First-principles data

Within RPBE, a single Co adatom on the Mo_0.75Zr_0.25 top layer of Mo(110) (remark: the same calculation in r2SCAN+rVV10 missed its lab check on metal adatoms; functionals disagree on its spin; the added element's arrangement is assumed) is found to have an energy of adsorption from the free atom (negative for stable adsorption) of -4.060 eV.